Relaxed structures from a DFT study of Ti on Al's site in Al4Sb3As (P-43m)

They can include metastable forms and reference structures, such as a clean host or a free molecule. Learned potentials proposed many of the starting structures, and made any amorphous part.

A periodic cell (Al23As6Sb18Ti, charge +1), relaxed in r2SCAN+rVV10:
48
Lattice="-6.0351 -6.0351 6.0351 -6.0351 6.0351 6.0351 -6.0351 0 -12.0703" pbc="T T T"
Sb -9.054 -0.007 -9.045
Al -7.483 1.436 -7.481
Sb -9.043 -3.002 -5.991
As -12.069 0.012 -6.033
As -6.029 0.015 -6.038
Sb -9.044 3.021 -6.041
Ti -10.671 -4.657 -4.649
Al -7.45 -1.412 -4.557
Al -10.619 1.45 -4.587
Al -4.597 1.466 -4.585
Sb -12.007 -3.006 -3.01
Sb -15.072 -0.01 -3.013
Sb -9.044 0.02 -3.014
Sb -3.04 -0.004 -3.036
Sb -12.077 3.02 -3.016
Al -10.576 -1.412 -1.41
Al -4.588 -1.442 -1.445
Al -13.505 1.434 -1.446
Al -7.472 1.461 -1.443
Al -10.643 4.591 -1.444
Sb -9.04 -3.014 0.02
As -12.059 0.011 0.01
As -6.036 -0.001 -0.007
Sb -9.048 3.033 -0.012
Al -13.506 -1.443 1.433
Al -4.593 1.434 1.444
Al -10.603 1.458 1.448
Al -7.488 4.595 1.444
Al -7.467 -1.438 1.457
Sb -12.071 -2.997 3.028
Sb -6.03 -3.026 3.019
Sb -15.07 0.044 3.04
Sb -9.046 0.001 3.017
Sb -12.053 3.021 3.015
Sb -6.05 3.001 2.994
Al -4.58 4.547 4.546
Al -7.52 -4.582 4.552
Al -10.608 -1.441 4.594
Al -4.612 -1.443 4.593
Al -7.486 1.45 4.585
Al -13.472 1.481 4.629
Sb -9.051 -3.025 6.043
As -12.062 -0.009 6.045
Sb -9.076 2.999 6.028
As -6.101 5.961 5.965
Al -7.471 -1.446 7.464
Al -10.619 1.434 7.49
Al -7.526 4.549 7.488

A periodic cell (Al23As6Sb18Ti, charge -1, atomic moments summing to 1.5 μB), relaxed in r2SCAN+rVV10 with forces of up to 0.12 eV/Å left:
48
Lattice="-6.0351 -6.0351 6.0351 -6.0351 6.0351 6.0351 -6.0351 0 -12.0703" pbc="T T T"
Al -10.581 -1.425 -7.478
Al -7.476 1.487 -7.489
As -6.024 0.023 -6.054
Sb -9.008 -2.964 -6.034
As -12.061 0.004 -6.029
Sb -9.054 3.029 -6.027
Ti -10.686 -4.65 -4.659
Al -7.457 -1.415 -4.602
Al -10.615 1.457 -4.586
Al -4.586 1.457 -4.611
Al -13.507 -1.427 -4.548
Sb -12.056 -2.965 -2.98
Sb -6.039 -3.008 -3.008
Sb -15.092 0.012 -2.988
Sb -9.046 0.005 -3.015
Sb -3.039 -0.002 -3.049
Sb -12.06 3.028 -3.028
Al -4.581 -1.454 -1.452
Al -7.48 1.454 -1.451
Al -10.599 4.596 -1.451
Al -10.627 -1.416 -1.42
Al -13.505 1.487 -1.435
Sb -9.034 -3.002 0.004
As -12.071 0.021 0.023
As -6.032 -0.006 -0.013
Sb -9.059 3.005 0.01
Al -4.57 1.433 1.416
Al -7.486 4.575 1.447
Al -13.516 -1.437 1.477
Al -7.47 -1.445 1.461
Al -10.626 1.454 1.469
Sb -12.051 -3.022 3.02
Sb -6.029 -3.008 3.04
Sb -9.049 0.003 3.027
Sb -2.999 0.015 2.996
Sb -6.034 2.975 2.979
Sb -15.049 0.008 3.059
Al -7.507 -4.612 4.558
Al -10.609 -1.453 4.6
Al -13.499 1.437 4.611
Al -7.473 1.443 4.597
Al -4.611 4.546 4.556
As -6.138 5.923 5.933
Sb -9.026 -3.012 6.039
Sb -9.09 2.974 6.038
As -12.063 -0.013 6.056
Al -10.639 1.43 7.514
Al -7.517 4.546 7.457

A periodic cell (Al23As6Sb18Ti, charge -3, atomic moments summing to 1.7 μB), relaxed in r2SCAN+rVV10 with forces of up to 0.16 eV/Å left:
48
Lattice="-6.0351 -6.0351 6.0351 -6.0351 6.0351 6.0351 -6.0351 0 -12.0703" pbc="T T T"
Sb -9.029 0.025 -9.051
Al -7.442 1.523 -7.504
Al -10.551 -1.446 -7.442
As -6.032 0.016 -6.062
Sb -9.064 -3.031 -5.962
As -12.048 0.008 -6.015
Sb -9.016 3.042 -6.01
Ti -10.846 -4.816 -4.832
Al -7.471 -1.426 -4.623
Al -10.602 1.475 -4.582
Al -4.603 1.454 -4.624
Al -13.468 -1.46 -4.52
Sb -3.043 0.035 -3.054
Sb -11.97 -3.033 -3.039
Sb -6.037 -2.989 -2.997
Sb -15.067 0.004 -2.977
Sb -9.035 0.007 -3.011
Sb -12.036 3.039 -2.997
Al -4.556 -1.451 -1.454
Al -10.554 4.646 -1.455
Al -10.651 -1.41 -1.439
Al -7.468 1.45 -1.441
Al -13.513 1.516 -1.405
Sb -9.049 -2.978 0.012
As -12.067 0.032 0.026
As -6.02 -0.015 -0.019
Sb -9.045 3.019 0.019
Al -4.559 1.424 1.409
Al -13.525 -1.375 1.514
Al -7.469 -1.438 1.462
Al -10.625 1.457 1.477
Al -7.481 4.587 1.472
Sb -12.054 -3.004 3.027
Sb -6.009 -2.994 3.037
Sb -9.037 0.014 3.039
Sb -15.107 0.11 3.002
Sb -6.013 2.957 2.974
Al -7.506 -4.545 4.563
Al -10.614 -1.434 4.611
Al -13.519 1.442 4.612
Al -7.451 1.458 4.618
Al -4.568 4.513 4.554
As -6.28 5.786 5.794
Sb -9.031 -2.992 6.049
As -12.08 -0.002 6.062
Sb -9.091 2.955 6.062
Al -10.641 1.409 7.526
Al -7.52 4.525 7.508

A periodic cell (Al23As6Sb18Ti, charge -3, atomic moments summing to 2 μB), relaxed in r2SCAN+rVV10 with forces of up to 0.15 eV/Å left:
48
Lattice="-6.0351 -6.0351 6.0351 -6.0351 6.0351 6.0351 -6.0351 0 -12.0703" pbc="T T T"
Sb -9.028 0.028 -9.052
Al -7.445 1.526 -7.507
Al -10.564 -1.42 -7.447
As -6.013 0.032 -6.079
Sb -9.058 -3.004 -5.976
As -12.046 0.013 -6.013
Sb -9.032 3.045 -6.015
Ti -10.773 -4.785 -4.772
Al -7.457 -1.418 -4.646
Al -10.599 1.465 -4.573
Al -4.59 1.474 -4.641
Al -13.479 -1.43 -4.525
Sb -3.055 0.013 -3.065
Sb -11.987 -3.014 -3.042
Sb -6.052 -2.993 -3.007
Sb -15.068 0.017 -2.97
Sb -9.025 0.001 -3.015
Sb -12.043 3.045 -3.017
Al -4.574 -1.456 -1.451
Al -7.467 1.466 -1.453
Al -10.57 4.625 -1.47
Al -10.65 -1.414 -1.44
Al -13.507 1.525 -1.404
Sb -9.031 -2.986 -0.01
As -12.072 0.036 0.029
As -6.027 -0.006 -0.009
Sb -9.057 3.004 0.008
Al -4.566 1.427 1.414
Al -7.465 -1.454 1.467
Al -13.516 -1.404 1.504
Al -10.63 1.466 1.478
Al -7.483 4.56 1.466
Sb -12.039 -3.024 3.013
Sb -9.051 -0.003 3.036
Sb -15.064 0.077 3.032
Sb -6.023 2.963 2.99
Sb -6.019 -2.997 3.058
Al -7.529 -4.586 4.546
Al -10.617 -1.462 4.616
Al -13.489 1.438 4.62
Al -7.471 1.435 4.609
Al -4.592 4.555 4.565
As -6.252 5.84 5.851
Sb -9.024 -3.001 6.052
As -12.063 -0.022 6.078
Sb -9.107 2.952 6.052
Al -10.654 1.409 7.54
Al -7.539 4.535 7.487

A periodic cell (Al23As6Sb18Ti, charge -2, atomic moments summing to 1.8 μB), relaxed in r2SCAN+rVV10 with forces of up to 0.11 eV/Å left:
48
Lattice="-6.0351 -6.0351 6.0351 -6.0351 6.0351 6.0351 -6.0351 0 -12.0703" pbc="T T T"
Sb -9.033 0.025 -9.05
Al -7.451 1.525 -7.503
Al -10.555 -1.44 -7.444
As -6.025 0.032 -6.066
Sb -9.053 -3.012 -5.965
As -12.054 0.006 -6.016
Sb -9.038 3.041 -6.016
Ti -10.795 -4.784 -4.778
Al -7.462 -1.417 -4.629
Al -10.608 1.469 -4.575
Al -4.591 1.467 -4.631
Al -13.476 -1.45 -4.523
Sb -3.049 0.016 -3.063
Sb -11.983 -3.019 -3.028
Sb -6.042 -2.993 -3.002
Sb -15.066 0.01 -2.976
Sb -9.037 0.004 -3.014
Sb -12.051 3.04 -3.006
Al -4.566 -1.455 -1.453
Al -7.476 1.455 -1.451
Al -10.568 4.635 -1.466
Al -10.648 -1.415 -1.434
Al -13.512 1.516 -1.401
Sb -9.031 -2.982 0.002
As -12.068 0.03 0.03
As -6.024 -0.011 -0.018
Sb -9.056 3.011 0.01
Al -4.564 1.421 1.415
Al -13.527 -1.397 1.504
Al -7.463 -1.44 1.466
Al -10.629 1.463 1.476
Al -7.484 4.572 1.46
Sb -12.051 -3.014 3.02
Sb -6.011 -2.998 3.044
Sb -9.044 0.009 3.034
Sb -15.078 0.087 3.024
Sb -6.023 2.962 2.977
Al -7.518 -4.577 4.545
Al -4.587 4.535 4.549
Al -10.61 -1.449 4.609
Al -13.5 1.438 4.616
Al -7.463 1.444 4.612
As -6.247 5.834 5.832
Sb -9.027 -3.004 6.048
As -12.066 -0.014 6.068
Sb -9.092 2.963 6.056
Al -10.635 1.411 7.528
Al -7.526 4.541 7.493

A periodic cell (Al23As6Sb18Ti, atomic moments summing to 0.9 μB), relaxed in r2SCAN+rVV10:
48
Lattice="-6.0351 -6.0351 6.0351 -6.0351 6.0351 6.0351 -6.0351 0 -12.0703" pbc="T T T"
Sb -9.042 0.006 -9.058
Al -10.611 -1.428 -7.472
Al -7.459 1.465 -7.501
Sb -9.035 -2.958 -5.989
As -12.067 0.017 -6.033
As -6.016 0.024 -6.05
Sb -9.034 3.018 -6.036
Ti -10.716 -4.66 -4.69
Al -13.501 -1.429 -4.574
Al -7.443 -1.402 -4.576
Al -10.616 1.457 -4.583
Al -4.583 1.461 -4.597
Sb -12.011 -2.962 -3.002
Sb -6.028 -3.009 -3.011
Sb -15.087 0.004 -3
Sb -9.04 0.018 -3.01
Sb -3.033 -0.005 -3.039
Sb -12.073 3.018 -3.005
Al -10.608 4.599 -1.451
Al -10.598 -1.404 -1.407
Al -4.582 -1.45 -1.445
Al -13.525 1.464 -1.419
Al -7.472 1.459 -1.442
Sb -9.034 -3.008 0.009
As -12.071 0.019 0.024
As -6.032 -0.007 -0.007
Sb -9.054 3.016 0.002
Al -4.578 1.43 1.429
Al -7.486 4.583 1.444
Al -13.511 -1.439 1.466
Al -7.467 -1.446 1.46
Al -10.616 1.456 1.462
Sb -12.057 -3.016 3.023
Sb -6.025 -3.016 3.035
Sb -15.079 0.028 3.022
Sb -9.049 -0.002 3.021
Sb -6.04 2.983 2.982
Al -4.585 4.53 4.545
Al -7.511 -4.594 4.56
Al -10.61 -1.45 4.595
Al -7.482 1.447 4.587
Al -13.501 1.454 4.602
As -6.135 5.905 5.936
Sb -9.037 -3.014 6.047
As -12.071 -0.011 6.041
Sb -9.085 2.98 6.034
Al -10.637 1.429 7.499
Al -7.529 4.53 7.484

A periodic cell (Al47As12Sb36Ti, atomic moments summing to 0.9 μB), relaxed in r2SCAN+rVV10:
96
Lattice="6.0351 12.0703 6.0351 6.0351 6.0351 -12.0703 -6.0351 12.0703 -6.0351" pbc="T T T"
Ti 1.357 19.45 -16.738
Sb 0.001 15.096 -15.094
Sb 3.039 18.166 -15.06
Al 1.443 16.681 -13.528
Sb 3.021 9.046 -12.069
Sb 3.013 15.098 -12.086
As -0.005 18.107 -12.066
Sb 3.02 21.13 -12.059
Al 4.607 10.608 -10.614
Al 1.451 13.519 -10.635
Al -1.449 16.657 -10.627
Al 4.581 16.663 -10.629
Al 1.445 19.557 -10.625
Al 4.589 22.702 -10.616
Sb 3.022 6.038 -9.05
Sb 3.016 12.061 -9.061
Sb 0.006 15.082 -9.064
Sb 6.021 15.082 -9.057
Sb 3.018 18.109 -9.055
Sb 6.037 21.123 -9.052
Sb 6.076 9.049 -9.02
Sb -3.014 12.074 -9.048
Sb 3.015 24.143 -9.049
Al 4.589 7.496 -7.477
Al 1.443 10.623 -7.486
Al 7.488 10.649 -7.461
Al -1.446 13.536 -7.479
Al 4.578 13.515 -7.487
Al 1.449 16.654 -7.496
Al 7.467 16.657 -7.49
Al 4.587 19.557 -7.486
Al 1.445 22.694 -7.484
Al 7.485 22.692 -7.479
Al 4.592 25.593 -7.487
As 0.007 18.102 -6.051
Sb -3.025 9.06 -6.034
Sb 3.007 9.05 -6.03
As 0.002 12.074 -6.04
As 6.02 12.072 -6.024
Sb -3.003 15.082 -5.999
Sb 3.016 15.087 -6.038
Sb 9.024 15.064 -6.047
As 6.033 18.105 -6.035
Sb 3.021 21.125 -6.037
As 6.035 24.138 -6.037
Sb 3.019 27.153 -6.038
Al 1.435 7.488 -4.587
Al -1.462 10.65 -4.594
Al 4.577 10.62 -4.586
Al 1.446 13.522 -4.592
Al 7.467 13.513 -4.581
Al 10.581 16.629 -4.6
Al -1.432 16.677 -4.587
Al 4.586 16.658 -4.59
Al 1.453 19.544 -4.607
Al 7.482 19.553 -4.588
Al 4.588 22.698 -4.586
Sb -0.012 21.096 -3.051
Sb 0.002 3.013 -3.015
Sb -3.017 6.031 -3.016
Sb 3.01 6.031 -3.025
Sb -0.019 9.065 -3.023
Sb 6.033 9.052 -3.019
Sb 3.015 12.074 -3.017
Sb 0.011 15.094 -3.017
Sb 6.033 15.09 -3.013
Sb 3.02 18.108 -3.021
Sb 6.032 21.118 -3.016
Al 4.584 7.48 -1.459
Al 1.441 10.628 -1.455
Al -1.45 19.551 -1.451
Al 1.437 22.66 -1.497
Al 1.46 4.579 -1.435
Al -1.448 7.484 -1.448
Al -1.418 13.54 -1.42
Al 4.584 13.522 -1.448
Al 1.454 16.666 -1.448
Al 7.485 16.663 -1.447
Al 4.584 19.558 -1.443
As 0.002 6.03 0.001
Sb 3.013 9.047 -0.015
As 0.003 12.067 0.003
As 6.035 12.071 -0.002
Sb 3.018 15.088 0.002
As 0.001 18.106 0.001
As 6.033 18.104 0
Al 1.443 7.49 1.442
Al 4.581 10.621 1.43
Al 1.435 13.524 1.434
Al 7.482 13.519 1.447
Al 4.591 16.658 1.449
Al 1.448 19.555 1.448
Sb 3.014 6.039 3.013
Sb 2.982 12.052 2.981
Al 4.53 13.511 4.527
As 5.921 11.978 5.914

A periodic cell (Al47As12Sb36Ti, charge +1), relaxed in r2SCAN+rVV10:
96
Lattice="6.0351 12.0703 6.0351 6.0351 6.0351 -12.0703 -6.0351 12.0703 -6.0351" pbc="T T T"
Al 4.579 13.52 -13.525
Al 1.425 16.663 -13.518
As 0 12.069 -12.069
Sb 3.013 15.1 -12.078
As -0.001 18.105 -12.059
Sb 3.017 21.125 -12.049
Al 4.591 10.622 -10.643
Al 1.446 13.514 -10.628
Al -1.456 16.649 -10.619
Al 4.581 16.661 -10.622
Al 1.447 19.55 -10.609
Al 4.595 22.701 -10.61
Sb 3.028 12.063 -9.056
Sb 6.028 15.089 -9.056
Sb 9.051 24.136 -9.053
Sb 6.033 27.155 -9.057
Sb 6.084 9.061 -9.042
Sb -0.004 15.085 -9.045
Sb 3.018 18.104 -9.048
Sb 0 21.121 -9.048
Sb 6.036 21.123 -9.049
Sb 3.017 24.141 -9.048
Al 4.589 7.463 -7.48
Al 1.45 10.614 -7.49
Al -1.446 13.497 -7.481
Al 4.589 13.518 -7.483
Al 1.453 16.651 -7.481
Al 7.47 16.658 -7.482
Al 4.586 19.555 -7.48
Al 10.58 19.557 -7.524
Al 1.449 22.692 -7.48
Al 7.482 22.693 -7.48
Al 4.587 25.587 -7.479
Al 7.512 10.657 -7.446
As 12.001 18.037 -6.103
As -0.001 6.033 -6.033
Sb 3.025 9.05 -6.038
As 0.01 12.07 -6.035
As 6.027 12.071 -6.025
Sb -3.007 15.096 -5.986
Sb 3.022 15.086 -6.034
Sb 9.027 15.068 -6.046
As 0.009 18.107 -6.042
As 6.031 18.105 -6.034
Sb 3.02 21.127 -6.035
Sb 9.048 21.116 -6.033
Ti -4.652 13.46 -4.652
Al 1.442 7.48 -4.589
Al -1.449 10.627 -4.609
Al 4.589 10.616 -4.582
Al 1.46 13.515 -4.588
Al 7.476 13.513 -4.574
Al 10.582 16.618 -4.584
Al -1.412 16.691 -4.558
Al 4.589 16.657 -4.585
Al 1.459 19.548 -4.594
Al 7.476 19.55 -4.586
Al 4.59 22.692 -4.587
Sb 3.013 6.03 -3.006
Sb -0.009 9.064 -3.02
Sb -3.013 12.122 -3.012
Sb 3.021 12.068 -3.016
Sb 0.02 15.09 -3.018
Sb 6.035 15.092 -3.014
Sb 3.021 18.107 -3.017
Sb 9.05 18.104 -3.021
Sb -0.012 21.103 -3.042
Sb 6.032 21.12 -3.018
Sb 3.013 24.139 -3.02
Al 1.448 10.626 -1.452
Al 1.45 22.654 -1.486
Al 1.426 4.587 -1.444
Al 4.586 7.483 -1.445
Al 4.589 13.52 -1.449
Al -1.417 13.552 -1.415
Al 1.459 16.665 -1.44
Al 7.482 16.658 -1.444
Al -1.442 19.555 -1.441
Al 4.59 19.551 -1.445
As 0 6.045 0.001
Sb 3.015 9.054 -0.007
As 0 12.065 0.001
As 6.035 12.07 -0.003
Sb 3.021 15.087 0.001
Sb 9.051 15.086 -0.002
As 0.001 18.103 0.002
Sb 3.011 21.12 -0.001
Al 1.447 7.495 1.447
Al 4.587 10.623 1.437
Al 1.44 13.527 1.441
Al 7.482 13.515 1.442
Al 4.588 16.659 1.448
Al 1.448 19.547 1.449
Sb 3.018 6.05 3.017
Sb 2.994 12.055 2.995
Sb 6.035 15.082 3.014

A periodic cell (Al47As12Sb36Ti, charge -1, atomic moments summing to 1.5 μB), relaxed in r2SCAN+rVV10:
96
Lattice="6.0351 12.0703 6.0351 6.0351 6.0351 -12.0703 -6.0351 12.0703 -6.0351" pbc="T T T"
Sb -0.001 15.099 -15.095
Al 1.47 16.665 -13.523
Sb 3.032 9.046 -12.069
Sb 3.013 15.07 -12.074
As -0.001 18.106 -12.08
Sb 3.019 21.128 -12.076
Al 4.596 10.616 -10.594
Al 1.448 13.513 -10.63
Al 4.581 16.648 -10.634
Al -1.442 16.661 -10.633
Al 1.447 19.553 -10.635
Al 4.583 22.691 -10.624
Sb 3.029 6.033 -9.058
Sb 2.998 12.068 -9.057
Sb 0.003 15.08 -9.077
Sb 6.025 15.077 -9.06
Sb 3.019 18.104 -9.062
Sb 6.038 21.126 -9.052
Sb 6.044 9.081 -9.019
Sb -3.023 12.069 -9.041
Sb 3.018 24.144 -9.05
Al 4.591 7.51 -7.487
Al 1.437 10.626 -7.478
Al 7.46 10.638 -7.464
Al -1.451 13.544 -7.479
Al 4.574 13.509 -7.487
Al 1.447 16.647 -7.502
Al 7.471 16.646 -7.489
Al 4.588 19.552 -7.489
Al 1.445 22.691 -7.487
Al 7.492 22.685 -7.474
Al 4.595 25.596 -7.488
As 0.02 18.11 -6.058
Sb 2.994 9.045 -6.033
Sb -3.025 9.064 -6.036
As -0.01 12.07 -6.036
As 6.012 12.075 -6.015
Sb 9.012 15.049 -6.042
Sb -2.982 15.118 -6.029
Sb 3.011 15.085 -6.037
As 6.034 18.102 -6.036
Sb 3.026 21.13 -6.039
As 6.034 24.135 -6.04
Ti -4.652 13.452 -4.656
Al 1.44 7.478 -4.587
Al -1.454 10.63 -4.565
Al 4.567 10.612 -4.589
Al 1.434 13.518 -4.587
Al 7.456 13.505 -4.575
Al 10.585 16.621 -4.623
Al -1.429 16.673 -4.61
Al 4.583 16.656 -4.59
Al 1.46 19.541 -4.613
Al 7.49 19.551 -4.588
Al 4.585 22.702 -4.58
Sb -0.006 21.085 -3.058
Sb 0 3.01 -3.003
Sb 3.014 6.033 -3.037
Sb -0.004 9.035 -3.022
Sb 6.032 9.05 -3.024
Sb -2.993 12.074 -2.993
Sb 3.008 12.07 -3.017
Sb -0.006 15.093 -3.016
Sb 6.031 15.095 -3.009
Sb -3.019 18.09 -3.019
Sb 3.02 18.108 -3.017
Sb 6.034 21.12 -3.02
Al 4.583 7.474 -1.461
Al 1.437 10.613 -1.454
Al 1.446 16.656 -1.451
Al -1.458 19.544 -1.458
Al 1.412 22.657 -1.483
Al 1.476 4.581 -1.44
Al -1.444 7.472 -1.444
Al -1.444 13.503 -1.443
Al 4.581 13.517 -1.447
Al 7.489 16.666 -1.449
Al 4.581 19.561 -1.44
As -0.001 6.022 -0.001
Sb 3.01 9.042 -0.01
As 0.002 12.064 0.002
As 6.033 12.067 0
Sb 3.017 15.091 0.004
Sb 9.05 15.085 -0.001
As -0.002 18.105 -0.001
As 6.03 18.101 -0.001
Al 1.446 7.467 1.447
Al 4.58 10.611 1.437
Al 1.433 13.516 1.435
Al 1.447 19.558 1.448
Al 7.482 13.516 1.455
Al 4.595 16.65 1.458
Sb 2.983 12.056 2.984
Sb 3.015 18.101 3.016
Al 4.554 13.479 4.556
As 5.929 11.959 5.931

A periodic cell (Al47As12Sb36Ti, atomic moments summing to 0.9 μB), relaxed in r2SCAN+rVV10 with forces of up to 0.10 eV/Å left:
96
Lattice="6.0351 12.0703 6.0351 6.0351 6.0351 -12.0703 -6.0351 12.0703 -6.0351" pbc="T T T"
Sb -0.001 15.094 -15.088
Al 1.46 16.666 -13.522
Sb 3.023 9.051 -12.071
Sb 3.008 15.081 -12.069
As 0.002 18.108 -12.072
Sb 3.023 21.128 -12.063
Al 4.584 10.632 -10.622
Al 1.44 13.514 -10.621
Al -1.449 16.659 -10.624
Al 4.58 16.656 -10.629
Al 1.448 19.554 -10.622
Al 4.59 22.699 -10.615
Sb -0.002 9.059 -9.058
Sb 3.01 12.074 -9.055
Sb 6.026 15.086 -9.063
Sb 3.016 18.106 -9.056
Sb 6.037 21.127 -9.052
Sb 6.067 9.105 -9.05
Sb -0.016 15.082 -9.047
Sb 3.016 24.146 -9.05
Al 4.605 7.483 -7.502
Al 1.446 10.623 -7.485
Al -1.465 13.513 -7.468
Al 4.582 13.517 -7.487
Al 1.45 16.649 -7.491
Al 7.468 16.653 -7.488
Al 4.587 19.555 -7.486
Al 1.448 22.693 -7.484
Al 7.487 22.693 -7.48
Al 4.587 25.595 -7.484
Al 7.489 10.648 -7.448
Sb 9.011 15.053 -6.053
As 11.983 17.989 -6.116
As 0.016 18.115 -6.055
Sb 3.013 3.024 -6.038
Sb 3.021 9.045 -6.049
Sb -3.016 9.059 -6.036
As 0 12.07 -6.034
As 6.017 12.077 -6.022
Sb -2.998 15.141 -5.998
Sb 3.017 15.088 -6.038
As 6.032 18.107 -6.037
Sb 3.022 21.13 -6.04
As 6.034 24.143 -6.041
Ti -4.669 13.477 -4.68
Al 1.449 7.477 -4.592
Al -1.446 10.627 -4.575
Al 4.579 10.614 -4.586
Al 1.448 13.519 -4.588
Al 7.464 13.509 -4.575
Al 10.572 16.602 -4.601
Al -1.408 16.689 -4.578
Al 4.586 16.658 -4.588
Al 1.459 19.546 -4.605
Al 7.481 19.554 -4.589
Al 4.586 22.7 -4.59
Sb -0.017 21.091 -3.055
Sb -0.002 3.015 -3.015
Sb 3.014 6.033 -3.02
Sb 0.004 9.043 -3.024
Sb 6.033 9.053 -3.019
Sb -3.02 12.091 -3.03
Sb 3.015 12.071 -3.02
Sb 0.008 15.092 -3.013
Sb 6.032 15.096 -3.014
Sb 3.02 18.11 -3.021
Sb 9.053 18.107 -3.027
Sb 3.007 24.14 -3.018
Al -1.452 7.482 -1.451
Al 4.583 7.482 -1.453
Al 1.441 10.621 -1.455
Al -1.452 19.546 -1.45
Al 1.433 22.641 -1.492
Al 1.444 4.591 -1.446
Al -1.446 13.522 -1.445
Al 4.584 13.521 -1.449
Al 1.454 16.663 -1.445
Al 7.481 16.666 -1.448
Al 4.585 19.561 -1.45
As -0.004 6.04 -0.003
Sb 3.008 9.051 -0.01
As -0.005 12.072 -0.005
As 6.033 12.072 -0.005
Sb 3.018 15.091 0.001
As 0.001 18.109 0
As 6.029 18.11 -0.002
Al 1.446 7.481 1.446
Al 4.582 10.618 1.432
Al 1.438 13.521 1.439
Al 7.48 13.518 1.444
Al 1.448 19.56 1.448
Al 4.589 16.659 1.45
Sb 3.014 6.033 3.015
Sb 2.998 12.057 2.997
Sb 3.015 18.108 3.014
Al 4.562 13.501 4.564

A periodic cell (Al23As6Sb18Ti, charge +1), relaxed in HSE06 with forces of up to 0.13 eV/Å left:
48
Lattice="-6.0351 -6.0351 6.0351 -6.0351 6.0351 6.0351 -6.0351 0 -12.0703" pbc="T T T"
Sb -9.054 -0.006 -9.045
Al -7.486 1.439 -7.485
Sb -9.043 -3.002 -5.991
As -12.069 0.012 -6.033
As -6.029 0.015 -6.038
Sb -9.044 3.021 -6.042
Ti -10.668 -4.654 -4.645
Al -7.453 -1.415 -4.553
Al -10.615 1.452 -4.584
Al -4.594 1.469 -4.582
Sb -12.007 -3.006 -3.01
Sb -15.072 -0.009 -3.013
Sb -9.044 0.02 -3.014
Sb -3.04 -0.004 -3.036
Sb -12.077 3.021 -3.016
Al -10.572 -1.415 -1.413
Al -4.585 -1.445 -1.448
Al -13.508 1.437 -1.449
Al -7.476 1.464 -1.446
Al -10.639 4.588 -1.447
Sb -9.04 -3.014 0.02
As -12.059 0.011 0.01
As -6.036 -0.001 -0.007
Sb -9.048 3.033 -0.012
Al -13.51 -1.446 1.437
Al -4.589 1.436 1.447
Al -7.491 4.592 1.448
Al -7.471 -1.441 1.46
Al -10.6 1.461 1.451
Sb -12.07 -2.997 3.028
Sb -6.03 -3.026 3.019
Sb -15.07 0.045 3.04
Sb -9.046 0.002 3.017
Sb -12.053 3.021 3.015
Sb -6.05 3.001 2.994
Al -7.524 -4.58 4.548
Al -4.577 4.544 4.543
Al -10.604 -1.445 4.59
Al -4.609 -1.446 4.589
Al -13.475 1.484 4.625
Al -7.49 1.453 4.582
Sb -9.051 -3.025 6.043
As -12.062 -0.009 6.045
Sb -9.076 2.999 6.028
As -6.101 5.961 5.965
Al -7.474 -1.449 7.468
Al -10.616 1.436 7.493
Al -7.53 4.546 7.491

A periodic cell (Al23As6Sb18Ti, net moment 1 μB), relaxed in HSE06:
48
Lattice="-6.0351 -6.0351 6.0351 -6.0351 6.0351 6.0351 -6.0351 0 -12.0703" pbc="T T T"
Sb -9.042 0.006 -9.058
Al -10.608 -1.431 -7.475
Al -7.463 1.468 -7.504
Sb -9.035 -2.958 -5.989
As -12.067 0.017 -6.033
As -6.016 0.024 -6.05
Sb -9.034 3.018 -6.037
Ti -10.713 -4.657 -4.687
Al -13.505 -1.432 -4.57
Al -7.447 -1.405 -4.573
Al -10.613 1.459 -4.579
Al -4.58 1.464 -4.594
Sb -12.011 -2.962 -3.002
Sb -6.028 -3.009 -3.011
Sb -15.087 0.005 -3
Sb -9.04 0.018 -3.01
Sb -3.033 -0.004 -3.038
Sb -12.073 3.018 -3.004
Al -10.604 4.596 -1.454
Al -4.579 -1.453 -1.449
Al -10.595 -1.407 -1.411
Al -13.528 1.466 -1.423
Al -7.476 1.461 -1.445
Sb -9.034 -3.008 0.009
As -12.071 0.019 0.024
As -6.032 -0.007 -0.007
Sb -9.054 3.017 0.002
Al -4.574 1.433 1.432
Al -7.489 4.58 1.448
Al -13.514 -1.442 1.47
Al -7.471 -1.449 1.464
Al -10.613 1.459 1.465
Sb -12.057 -3.016 3.023
Sb -6.025 -3.016 3.035
Sb -15.079 0.029 3.022
Sb -9.049 -0.001 3.021
Sb -6.04 2.983 2.982
Al -4.582 4.527 4.541
Al -7.514 -4.592 4.557
Al -10.606 -1.454 4.592
Al -7.485 1.449 4.583
Al -13.504 1.457 4.598
As -6.135 5.904 5.936
Sb -9.037 -3.013 6.047
As -12.071 -0.011 6.041
Sb -9.085 2.98 6.033
Al -10.634 1.431 7.503
Al -7.533 4.527 7.488

A periodic cell (Al23As6Sb18Ti, charge -1, net moment 2 μB), relaxed in HSE06:
48
Lattice="-6.0351 -6.0351 6.0351 -6.0351 6.0351 6.0351 -6.0351 0 -12.0703" pbc="T T T"
Al -10.574 -1.429 -7.48
Al -7.479 1.496 -7.493
As -6.018 0.031 -6.058
Sb -8.999 -2.954 -6.037
As -12.062 0 -6.03
Sb -9.057 3.025 -6.022
Ti -10.678 -4.648 -4.652
Al -7.459 -1.411 -4.609
Al -10.613 1.456 -4.583
Al -4.575 1.46 -4.613
Al -13.509 -1.431 -4.541
Sb -3.039 -0.009 -3.052
Sb -12.061 -2.956 -2.969
Sb -6.052 -3.005 -3.011
Sb -15.095 0.019 -2.992
Sb -9.046 0.002 -3.014
Sb -12.057 3.025 -3.029
Al -4.583 -1.462 -1.457
Al -7.483 1.456 -1.454
Al -10.594 4.59 -1.452
Al -10.634 -1.413 -1.419
Al -13.51 1.495 -1.436
Sb -9.036 -2.998 -0.004
As -12.074 0.03 0.031
As -6.031 -0.007 -0.014
Sb -9.065 2.997 0.012
Al -4.569 1.441 1.413
Al -7.489 4.565 1.446
Al -7.473 -1.452 1.459
Al -13.516 -1.443 1.48
Al -10.626 1.456 1.482
Sb -12.049 -3.029 3.014
Sb -6.03 -3.004 3.043
Sb -9.048 -0.006 3.029
Sb -3.003 0.022 2.993
Sb -6.031 2.976 2.983
Sb -15.036 -0.007 3.071
Al -7.511 -4.613 4.554
Al -10.611 -1.459 4.598
Al -13.499 1.435 4.611
Al -7.476 1.445 4.595
Al -4.607 4.545 4.555
As -6.147 5.917 5.922
Sb -9.024 -3.007 6.038
Sb -9.086 2.979 6.039
As -12.059 -0.013 6.062
Al -10.638 1.44 7.516
Al -7.516 4.546 7.46
